DFT results

1. FrLiHgTeSe in C2221: DFT-HSE06 (remark: doubtful: it includes the strain energy of another functional's geometry) energy of mixing ΔE_mix (reference states: FrLiHgSe2 and FrLiHgTe2, both in space group I-4m2) 7.092 meV atom⁻¹